DFT results

At the kinetic Monte Carlo on r2SCAN (our DFT code, runs: 64) level, oxygen on Ir(111), after 1 L of O2 at 450 K shows a surface coverage of O atoms of 0.03 ML.
At the DFT (r2SCAN) level, a Σ5(310) grain boundary in copper with carbon occupying interstices 1 and 3 and oxygen replacing the host atom at the tight site shows an excess volume per unit grain boundary area of 1.32 Å and a RA of 1.235 fΩ m².
According to HSE06 (VASP, on relaxed structures, hybrid on mesh: True), boron diffusion via Si¹⁺–Si¹⁺–O in model A of the Si(110)/SiO2 interface (entry 29, d(Si–Si) = 2.38 Å, ∠Si–O–Si = 143°) has a migration barrier of 1.27 eV.
According to r2SCAN (VASP, on a learned potential's structure, cutoff ev: 450, mesh ang: 32, semicore: True), a (10-15) ruthenium grain boundary decorated with an interstitial S atom in void 3 and a substitutional C atom on the dilated lattice site has a segregation energy per defect of -1.33 eV.
According to kinetic Monte Carlo on r2SCAN (our DFT code, runs: 64), chemisorbed oxygen on Mo(110) dosed at 300 K with 56 L of O2 has a surface coverage of O atoms of 0.65 ML.
At the r2SCAN (our DFT code, on a learned potential's structure, mesh ang: 48) level, a Σ5(210) grain boundary in Cu shows a boundary energy γ of 1.00 J/m^2.
At the r2SCAN (VASP) level, chemisorbed oxygen on Co(0001) dosed at 200 K with 300 L of O2 shows a differential E_ads(O) at final coverage of -1.60 eV and a mean ΔE_ads per adsorbed O atom of -2.53 eV.
At the r2SCAN (VASP, on a learned potential's structure, cutoff ev: 450, mesh ang: 32) level, a Σ5(210) Cu grain boundary with O at interstitial sites 1, 2 and 3 shows a segregation energy per defect of -0.84 eV.
According to DFT (r2SCAN), Sb substituting for Si in atomic plane 1 of the interface between amorphous Ti0.50(Si,Ge)0.50 and Si0.5Ge0.5 (site 1, coordinated by 3 Ge and 1 Si, sample 15) has a volume change on adding the dopant of 9.31 Å³, an E_res after dopant removal of 0.00058 eV and a magnitude of the residual volume change ΔV_res after dopant removal of 0.031 Å³.
At the r2SCAN (VASP, free layers: 2, k points: 12, layers: 6) level, atomic oxygen on the Ru monolayer supported on Re(0001) shows an adsorption energy of atomic oxygen at 1/4 monolayer coverage of -3.09 eV and a change in work function at a coverage of 1/4 monolayer of 0.52 eV.
According to CCSD(T) at the basis limit, the insertion of SiF(OH) into H3Si-SiH3 has an E(TS) − E(separated reactants) for insertion of 123.34 kJ/mol and a product energy relative to separated reactants of -106.09 kJ/mol.
At the r2SCAN (our DFT code, mesh ang: 45) level, a Σ27(115) cobalt grain boundary with silicon replacing the host atom at the crowded site shows a segregation energy per defect of -0.3 eV and a boundary energy γ of 0.92 J/m^2.
According to r2SCAN (VASP, on a learned potential's structure, mesh: 2), the silicon atom jump along Si(0)-Si(II)-O at the interface between Si(110) and SiO2 (model D, entry 5, with Si-Si distance 2.35 Å and Si-O-Si angle 123°) under an applied strain of -0.1% has a migration barrier of 1.81 eV.
At the kinetic Monte Carlo on BEEF-vdW (VASP) level, oxygen on a monolayer of Pd on Ru(0001), after 1 L of O2 at 700 K shows a surface coverage of O atoms of 0.00 ML.
At the r2SCAN (VASP, free layers: 3, k points: 16, layers: 6) level, oxygen adsorbed on a single atomic layer of technetium over iridium on rhenium (0001) shows an adsorption energy of atomic oxygen at 1/4 monolayer coverage of -4.00 eV and a change in work function at a coverage of 1/4 monolayer of -0.07 eV.
At the r2SCAN (VASP, unrelaxed, k points: 8) level, the As-doped a-Ti0.50(Si,Ge)0.50/Si0.5Ge0.5 contact (sample 2, dopant on Ge site 3 in plane 4, with 1 Ge and 3 Si neighbors) shows a segregation energy relative to the bulk of -0.41 eV and a ΔSBH for electrons of -0.356 eV.
According to r2SCAN (VASP, free layers: 2, k points: 12, layers: 4, spin orbit: False), O adsorbed on monolayer Ir on Pd(111) under +1.7% strain has an adsorption energy of atomic oxygen at 1/4 monolayer coverage of -2.62 eV and a frequency of the oxygen vibration normal to the surface at 1/4 ML coverage of 413 cm^-1.
At the r2SCAN (VASP, relaxed) level, the C dopant occupying Si site 3 in plane 1 of an amorphous Ti0.50Si0.50 contact to Si (2 Ti and 3 Si nearest neighbors, sample 4) shows a segregation energy relative to the bulk of -0.6 eV, a ΔSBH for electrons of -0.031 eV and a volume change on adding the dopant of -19.4 Å³.
At the a tunnelling model on HSE06 + spin-orbit coupling level, Ga for Ge in the film (site 15, with 5 Ti, 2 Ge and 2 Si as neighbours) at a contact of amorphous Ti0.50(Si,Ge)0.50 on Si0.5Ge0.5, wide sample 4 shows a log₁₀ of contact resistivity ρc in Ω-cm² of -8.79.
At the DFT (r2SCAN) level, B substituting for Si in plane 5 (site 1, 4 Si neighbors) at the a-Ti0.50Si0.50/Si interface, sample 26 shows a volume change on adding the dopant of -12.1 Å³, an E_res after dopant removal of 0.0022 eV and a magnitude of the residual volume change ΔV_res after dopant removal of 0.12 Å³.
At the the mean of r2SCAN and BEEF-vdW level, O/Ni/Co/Ni(111) at -4.5% strain shows an adsorption energy of atomic oxygen at 1/4 monolayer coverage of -1.91 eV, a differential O adsorption energy from 1/4 to 1/2 ML of -0.68 eV and an energy change ΔE for reversing the order of the top two layers beneath an oxygen adlayer of -0.10 eV/atom.
According to r2SCAN (VASP, free layers: 2, k points: 12, layers: 4), O adsorbed on monolayer Re on Os(0001) under +3% strain has an adsorption energy of atomic oxygen at 1/4 monolayer coverage of -3.87 eV and a change in work function at a coverage of 1/4 monolayer of -0.09 eV.
At the HSE06 (CP2K, on relaxed structures, force limit: 0.08, mesh: 1, spin orbit: False) level, the Ga jump along Si(0)–Si(III)–O in Si(110)/SiO2 interface model A (entry 34, d(Si–Si) = 2.42 Å, ∠Si–O–Si = 143°) shows a migration barrier of 1.77 eV.
According to r2SCAN (our DFT code, on a learned potential's structure, mesh ang: 28, transmission mesh ang: 130), the Rh Σ3(111) grain boundary with P substituted at both the loose and tight sites (2× supercell) has a RA of 1.284 fΩ m².
At the DFT (r2SCAN) level, the Σ5(310) CSL boundary of Mo (cell enlarged 2-fold) hosting O in interstitial cavity 1 shows an excess volume per unit grain boundary area of 0.346 Å and a RA of 0.994 fΩ m².
According to LDA (VASP, on a learned potential's structure, mesh ang: 32), the Si-segregated Σ5(210) boundary in Ir (interstitial position 1) has a segregation energy per defect of -1.51 eV and a boundary energy γ of 0.35 J/m^2.
According to kinetic Monte Carlo on r2SCAN (VASP), chemisorbed oxygen on W(110) dosed at 350 K with 17 L of O2 has a surface coverage of O atoms of 0.34 ML.
At the r2SCAN (CP2K, on a learned potential's structure, mesh ang: 28, transmission mesh ang: 130) level, a (10-12) grain boundary in Ru with C in hole 1 and its roomy atom taken out shows a RA of 1.076 fΩ m².
At the MP2 (Psi4) level, the insertion AlCl + H3Si–NH2 → H3Si–AlCl–NH2 shows an E(TS) − E(separated reactants) for insertion of 62.38 kJ/mol.
At the PET-MAD (a learned potential) level, the Σ5(210) CSL boundary of Cu (cell enlarged 2-fold) hosting C in interstitial cavity 3 shows a segregation energy per defect of -0.7 eV, a boundary energy γ of 0.58 J/m^2 and an excess volume per unit grain boundary area of 0.423 Å.
At the the mean of r2SCAN and BEEF-vdW level, O/Pt(1 ML)/Rh/Ru(0001) (ε = +3.5%) shows an adsorption energy of atomic oxygen at 1/4 monolayer coverage of -0.76 eV, a differential O adsorption energy from 1/4 to 1/2 ML of -0.4 eV and an energy change ΔE for reversing the order of the top two layers beneath an oxygen adlayer of -0.25 eV/atom.
According to HSE06 (VASP, on relaxed structures, arrangements: 3, hybrid on mesh: True, spin orbit: False), the B hop along Si(0)-Ge-O at a strain of -5.0% (Ge in place of Si(II), Si(001)/SiO2 interface, model A, entry #32, r(Si-Si) = 2.36 Å, θ(Si-O-Si) = 142°) has an energy difference for the hop (final minus initial) of -0.730 eV.